Computed values

rock-salt NTi [Fm-3m, no. 225]
functional: TPSS
N(E) within ~0.2 eV of E$_F$: 0.416 states/eV per atom
mean carrier speed at the Fermi energy: 7.170 10⁵ m/s

MnPdSi [P-62m, no. 189], on the lattice of NbMnSi
functional: PBE
N(E) within ~0.2 eV of E$_F$: 0.641 states/eV per atom
near-E$_F$ spin polarization: -44.44 %
max. atomic spin moment m$_s$: 2.605 μ_B

VNbC2 [P-6m2], -4.5% biaxial strain in the (0001) plane, other dimensions held
functional: PBE
N(E) within ~0.2 eV of E$_F$: 0.767 states/eV per atom
mean carrier speed at the Fermi energy: 3.101 10⁵ m/s
near-E$_F$ spin polarization: -2.32 %
max. atomic spin moment m$_s$: 0.366 μ_B
E$_{strain}$: 95.04 meV per atom
average in-plane stress (tensile positive): -34.07 GPa

Co2Ni3Al5 [Cmmm]
functional: rev-vdW-DF2
N(E) within ~0.2 eV of E$_F$: 0.459 states/eV per atom